DFT results

r²SCAN run on tetragonal SrPt2Al2 (I4/mmm) finished: cell volume per atom = 20.3 A^3/atom
r2SCAN+rVV10 run on LiCuO2 (P41212) finished: density ρ = 4.90 g/cm3, formation energy with respect to competing phases = -69 meV atom⁻¹, cohesive energy = 4.18 eV/atom
HSE06 run on NiAs-type barium monoxide finished: calculated energy band gap = 3.80 eV; vs experimental value: BaO (Fm-3m): band gap = 3.9 eV
a constant relaxation time in r2SCAN with spin-orbit coupling run on Zr2BrCl (R3m), temperature: 900, doping: 20 finished: n-type Seebeck coefficient S (CRTA, n = 10²⁰ cm⁻³, T = 900 K) = -52 μV/K, p-type Seebeck coefficient S (CRTA, p = 10²⁰ cm⁻³, T = 900 K) = -28 μV/K
PBEsol run on cubic MgIrSn (F-43m) finished: net magnetization = 0.00 μ_B/atom
derived from perturbation theory for the dielectric response (r2SCAN) run on orthorhombic PbCu2SnTe3 (Pnma) finished: average Born effective charge of Pb = 5.16 e, greatest of the three principal refractive indices = 5.03
r2SCAN, of the electrons alone run on InBrF2 (C2/m) finished: birefringence = 0.168, refractive index n = 1.665
r²SCAN run on monoclinic Ba3ZrO5 (C2/c) finished: cell volume per atom = 18.1 A^3/atom
r2SCAN+rVV10 run on rhombohedral LiPaO3 (R3c) finished: net magnetization = 0.00 μ_B/atom
HSE06 run on tetragonal Rb2InBrCl2 (I4/mmm) finished: calculated E_g^dir = 2.63 eV
r2SCAN with spin-orbit coupling run on TaTeS (R3m) finished: average band spin splitting at the Fermi energy calculated with r2SCAN = 234 meV
r²SCAN run on tetragonal LaAlN2 (I-42d) finished: density ρ = 5.71 g/cm3, formation energy with respect to competing phases = 170 meV atom⁻¹, cohesive energy = 5.70 eV/atom
r2SCAN+rVV10 run on BaPbS2 (P4/mmm) finished: CBM effective mass = 0.22 m0
HSE06+D3 run on AlNSCl3 (C2/m) finished: cell volume per atom = 24.9 A^3/atom
r²SCAN run on hexagonal NaAuSb (P6_3/mmc) finished: cell volume per atom = 25.1 A^3/atom
r2SCAN+rVV10 run on hexagonal RbKSe (P-62m) finished: static dielectric constant = 13.3
r2SCAN+rVV10, averaged at 300 K run on rhombohedral BiInBr6 (R-3) finished: ⟨m_h*⟩ = 2.27 m0
r²SCAN run on YbThC2H2 (Cm) finished: density ρ = 8.55 g/cm3, cohesive energy = 5.14 eV/atom, DOS at E_F = 0.389 per eV per atom
r2SCAN+rVV10 run on tetragonal AcOI (actinium oxyiodide) (P4/nmm) finished: static dielectric constant = 11.0
PBEsol, quasi-harmonic to first order run on cubic Hg4SbTe3 (P-43m) finished: average linear thermal expansion coefficient at 300 K (PBEsol) = 6.3 ×10⁻⁶ K⁻¹, average linear thermal expansion coefficient from 300 to 1000 K calculated with PBEsol = 6.8 ×10⁻⁶ K⁻¹, mode-averaged Grüneisen parameter at 300 K calculated with the PBEsol functional = 0.65, (∂P/∂T)_V at 300 K from PBEsol = 0.79 MPa/K
PBEsol run on rhombohedral Pd3Hg2S2 (R-3m) finished: room-temperature resistivity = 23.9 micro-ohm cm
r2SCAN+rVV10 run on hexagonal RaMo3S3 (P6_3/m) finished: net magnetization = 0.00 μ_B/atom
r²SCAN run on tetragonal KPdH2 (P4/mmm) finished: cell volume per atom = 14.1 A^3/atom
r²SCAN run on BaRe2O8 (R3) finished: cell volume per atom = 24.9 A^3/atom
HSE06 run on rhombohedral Ba2PbTeO6 (R-3) finished: net magnetization = 0.00 μ_B/atom
a learned potential, at 300 K with vibrations, on a structure that the potential relaxed and DFT didn't run on orthorhombic LuFe2B6 (Immm) finished: vibrationally corrected equilibrium volume at 300 K (machine learning interatomic potential) = 8.72 A^3/atom
PBEsol run on monoclinic La2Cu (C2/m) finished: cell volume per atom = 27.9 A^3/atom
r2SCAN+rVV10 run on rhombohedral Sb2SeS2 (R3m) finished: density ρ = 5.09 g/cm3, formation energy with respect to competing phases = 50 meV atom⁻¹, cohesive energy = 3.15 eV/atom
r²SCAN run on tetragonal Li5La3 (P4/mmm) finished: net magnetization = 0.00 μ_B/atom
r²SCAN run on tetragonal Ba2Sr3Ge3 (I4cm) finished: root-mean-square Fermi speed ⟨v_F²⟩^(1/2) = 2.34 10⁵ m/s
r²SCAN run on K2PdF4 (C2/m) finished: electronic dielectric constant = 2.29, lowest optic-mode frequency ω_opt,min = 116 cm^-1, highest phonon frequency at Γ with the non-analytical term correction = 566 cm^-1, total hyperbolic bandwidth = 161 cm^-1, lowest polar phonon frequency = 127 cm^-1
r2SCAN+rVV10 run on tetragonal yttrium dicarbide (I4/mmm) finished: energy width ΔE of the transparent range above the lowest plasmon resonance = 0.65 eV, width of the spectral range with hyperbolic behavior = 0.25 eV, CIELAB chroma C*_ab = 11, CIELAB lightness = 97, a* (redness/greenness) = -3, b* = 11